DD-r²SCAN predicts that the Al<sub>Hf</sub>-V<sub>O</sub> associate in baddeleyite-type HfO<sub>2</sub> (at the O site with 3 Hf neighbors (average distance 2.08 Å), spin moment 1 μB in the +2 charge state and 0 μB in the +1 charge state, with the +1 charge state in a metastable structure) (remark: from an extrapolated curve; such barriers missed their lab check, and real ones can be far lower) has an E<sub>b</sub> (Marcus), electron capture, q = +2 of 2.37 eV.
HSE06 predicts that Ga on Si's site in 4H-SiC [P63mc] (on the hexagonal site of Si, net spin 1 μB at charge 0 and 0 μB at charge -1) (remark: from an extrapolated curve; such barriers missed their lab check, and real ones can be far lower) has a Marcus barrier for hole capture in charge state -1 of 0.00 eV.